crystal  symmetry  method  result
Ac1 Ir1 O1 Sb1  #129  r2SCAN  interband contribution to ε_2 at 3 eV 5.6; interband contribution to ε_2 at 5 eV 6.9
As1 La2 Si1  #63  r2SCAN+rVV10  interband contribution to ε_2 at 3 eV 12; interband contribution to ε_2 at 5 eV 6.9
Al2 O9 Sr3 Ti1  #164  r2SCAN  interband contribution to ε_2 at 0.5 eV 16; interband contribution to ε_2 at 0.75 eV 3.9; interband contribution to ε_2 at 1 eV 1.1; interband contribution to ε_2 at 1.25 eV 0.33; interband contribution to ε_2 at 1.5 eV 0.34; interband contribution to ε_2 at 2 eV 0.71
Au1 Ge2 Pd7  #139  r2SCAN  interband contribution to ε_2 at 3 eV 12; interband contribution to ε_2 at 5 eV 5.1
Ag5 Ba1  #191  r2SCAN  interband contribution to ε_2 at 3 eV 2.5; interband contribution to ε_2 at 5 eV 4.9
As2 Ca1 Ir2  #129  r2SCAN  interband contribution to ε_2 at 0.5 eV 43; interband contribution to ε_2 at 0.75 eV 35; interband contribution to ε_2 at 1 eV 32; interband contribution to ε_2 at 1.25 eV 23; interband contribution to ε_2 at 1.5 eV 20; interband contribution to ε_2 at 2 eV 16
Nb7 Pt1  #166  r2SCAN  interband contribution to ε_2 at 0.5 eV 124; interband contribution to ε_2 at 0.75 eV 85; interband contribution to ε_2 at 1 eV 65; interband contribution to ε_2 at 1.25 eV 49; interband contribution to ε_2 at 1.5 eV 38; interband contribution to ε_2 at 2 eV 29
LaCo2Si4  Pnma  r2SCAN  interband contribution to ε_2 at 0.5 eV 30; interband contribution to ε_2 at 0.75 eV 23; interband contribution to ε_2 at 1 eV 22; interband contribution to ε_2 at 1.25 eV 23; interband contribution to ε_2 at 1.5 eV 22; interband contribution to ε_2 at 2 eV 24
Ag4 Ca2 Mg5  #69  r2SCAN  interband contribution to ε_2 at 0.5 eV 97; interband contribution to ε_2 at 0.75 eV 48; interband contribution to ε_2 at 1 eV 29; interband contribution to ε_2 at 1.25 eV 23; interband contribution to ε_2 at 1.5 eV 17; interband contribution to ε_2 at 2 eV 8.8
rock-salt NdS  -  r2SCAN  interband contribution to ε_2 at 3 eV 0.69; interband contribution to ε_2 at 5 eV 4.3
Ca3 In1 Rh1  #69  r2SCAN  interband contribution to ε_2 at 0.5 eV 47; interband contribution to ε_2 at 0.75 eV 30; interband contribution to ε_2 at 1 eV 25; interband contribution to ε_2 at 1.25 eV 23; interband contribution to ε_2 at 1.5 eV 18; interband contribution to ε_2 at 2 eV 12
ScMgZrAg  P4mm  r2SCAN  interband contribution to ε_2 at 3 eV 8.8; interband contribution to ε_2 at 5 eV 4.2
Al1 Pd1 Sm1  #62  r2SCAN  interband contribution to ε_2 at 3 eV 9.6; interband contribution to ε_2 at 5 eV 8.0
CuAu-I-type MnIr  -  r2SCAN  interband contribution to ε_2 at 3 eV 29; interband contribution to ε_2 at 5 eV 7.4
Ag1 Sc2 Sn1  #123  r2SCAN  interband contribution to ε_2 at 0.5 eV 39; interband contribution to ε_2 at 0.75 eV 23; interband contribution to ε_2 at 1 eV 25; interband contribution to ε_2 at 1.25 eV 19; interband contribution to ε_2 at 1.5 eV 15; interband contribution to ε_2 at 2 eV 11
Al4 Rh2 Zr5  #55  r2SCAN  interband contribution to ε_2 at 3 eV 15; interband contribution to ε_2 at 5 eV 9.3
fluorite-type PtSn2  #225  r2SCAN  interband contribution to ε_2 at 3 eV 14; interband contribution to ε_2 at 5 eV 8.0
Ag1 N1 Zr3  #63  r2SCAN  interband contribution to ε_2 at 3 eV 11; interband contribution to ε_2 at 5 eV 8.1
La5 N1 Sn3  #193  r2SCAN  interband contribution to ε_2 at 0.5 eV 31; interband contribution to ε_2 at 0.75 eV 25; interband contribution to ε_2 at 1 eV 22; interband contribution to ε_2 at 1.25 eV 18; interband contribution to ε_2 at 1.5 eV 13; interband contribution to ε_2 at 2 eV 15
Pd3Pt5  P4/mmm  r2SCAN  interband contribution to ε_2 at 0.5 eV 101; interband contribution to ε_2 at 0.75 eV 66; interband contribution to ε_2 at 1 eV 47; interband contribution to ε_2 at 1.25 eV 38; interband contribution to ε_2 at 1.5 eV 31; interband contribution to ε_2 at 2 eV 20
Al4 La2 Ni1 Pd3  #115  r2SCAN  interband contribution to ε_2 at 0.5 eV 93; interband contribution to ε_2 at 0.75 eV 51; interband contribution to ε_2 at 1 eV 33; interband contribution to ε_2 at 1.25 eV 24; interband contribution to ε_2 at 1.5 eV 18; interband contribution to ε_2 at 2 eV 11
Ce6Mg23As  Fm-3m  r2SCAN  interband contribution to ε_2 at 0.5 eV 89; interband contribution to ε_2 at 0.75 eV 76; interband contribution to ε_2 at 1 eV 50; interband contribution to ε_2 at 1.25 eV 36; interband contribution to ε_2 at 1.5 eV 28; interband contribution to ε_2 at 2 eV 17
Cu1 Ni6 Ta1  #187  r2SCAN  interband contribution to ε_2 at 0.5 eV 123; interband contribution to ε_2 at 0.75 eV 66; interband contribution to ε_2 at 1 eV 53; interband contribution to ε_2 at 1.25 eV 47; interband contribution to ε_2 at 1.5 eV 33; interband contribution to ε_2 at 2 eV 27
Bi1 La2 Sn1  #63  r2SCAN+rVV10  interband contribution to ε_2 at 0.5 eV 19; interband contribution to ε_2 at 0.75 eV 16; interband contribution to ε_2 at 1 eV 17; interband contribution to ε_2 at 1.25 eV 11; interband contribution to ε_2 at 1.5 eV 12; interband contribution to ε_2 at 2 eV 13
Ag2 S3 Sb1  #71  r2SCAN  interband contribution to ε_2 at 3 eV 16; interband contribution to ε_2 at 5 eV 7.0
Ag9 Al2 Zn1  #123  r2SCAN  interband contribution to ε_2 at 0.5 eV 98; interband contribution to ε_2 at 0.75 eV 28; interband contribution to ε_2 at 1 eV 11; interband contribution to ε_2 at 1.25 eV 5.9; interband contribution to ε_2 at 1.5 eV 5.0; interband contribution to ε_2 at 2 eV 9.6
O2 Pt1 Rh1  #166  r2SCAN  interband contribution to ε_2 at 0.5 eV 2.5; interband contribution to ε_2 at 0.75 eV 7.2; interband contribution to ε_2 at 1 eV 6.7; interband contribution to ε_2 at 1.25 eV 6.3; interband contribution to ε_2 at 1.5 eV 5.8; interband contribution to ε_2 at 2 eV 16
Ga4 Ni1 Tb1  #63  r2SCAN  interband contribution to ε_2 at 3 eV 18; interband contribution to ε_2 at 5 eV 8.1
Ho2 Ni1 Sn6  #65  r2SCAN  interband contribution to ε_2 at 0.5 eV 53; interband contribution to ε_2 at 0.75 eV 49; interband contribution to ε_2 at 1 eV 33; interband contribution to ε_2 at 1.25 eV 30; interband contribution to ε_2 at 1.5 eV 32; interband contribution to ε_2 at 2 eV 23
Ag1 Ba2 Ga1 Mg6  #166  r2SCAN  interband contribution to ε_2 at 0.5 eV 41; interband contribution to ε_2 at 0.75 eV 39; interband contribution to ε_2 at 1 eV 41; interband contribution to ε_2 at 1.25 eV 35; interband contribution to ε_2 at 1.5 eV 30; interband contribution to ε_2 at 2 eV 22
Sc2CAs  P63/mmc  r2SCAN  interband contribution to ε_2 at 0.5 eV 1.3; interband contribution to ε_2 at 0.75 eV 2.9; interband contribution to ε_2 at 1 eV 6.3; interband contribution to ε_2 at 1.25 eV 16; interband contribution to ε_2 at 1.5 eV 14; interband contribution to ε_2 at 2 eV 11
Ba1 In5 Pd3  #63  r2SCAN  interband contribution to ε_2 at 3 eV 9.6; interband contribution to ε_2 at 5 eV 5.0